SnNiRhLaSb in P4/nmm, #129 | r²SCAN | electronic DOS in a window of about ±0.4 eV centered on the Fermi energy: 0.562 states/eV per atom
Li<sub>2</sub>SiO<sub>3</sub> in Cmc2<sub>1</sub>, #36, neutral O-site vacancy (4-fold site), periodic cell with 36 atoms | GGA-PBEsol (remark: doubtful: a label or description may not fit the structure that was computed) | mean radial displacement of the defect's first coordination shell (positive outward): -0.197 angstrom
6R-TaS2 in R3m | rev-vdW-DF2 | electronic DOS in a window of about ±0.4 eV centered on the Fermi energy: 0.525 states/eV per atom
Pb<sub>4</sub>SSe<sub>2</sub>Te in R3m, #160, (11-20) surface plane, slab thickness = 4.3 Å | HSE | EA: 3.1 eV
Ti<sub>4</sub>Hf<sub>4</sub>C<sub>5</sub> in R3m, #160, C-site P (site 3 of 3), 1 in every 10 substituted | r²SCAN | lattice parameter a: 6.390 angstrom | lattice constant c: 15.96 angstrom | mean dopant-site bond length (CN = 6): 2.448 angstrom | volume change per atom: 4.345 %
NbCa<sub>6</sub>O<sub>8</sub> in I4/mmm, #139, neutral O-site vacancy (6-fold site), periodic cell with 30 atoms | r²SCAN | mean radial displacement of the defect's first coordination shell (positive outward): 0.033 angstrom | largest displacement of a host atom: 0.038 angstrom
BiSb<sub>5</sub>Se<sub>6</sub>Te<sub>3</sub> in Cm, #8, sheet, 2L | r2SCAN+D3(BJ) | EA: 4.6 eV
Sc3AgAl3Ge2 in P-62m, (10-10) surface, 17.5 Å film | PET-OMat-S (machine-learned potential) | γ<sub>surf</sub>: 1.1 J/m^2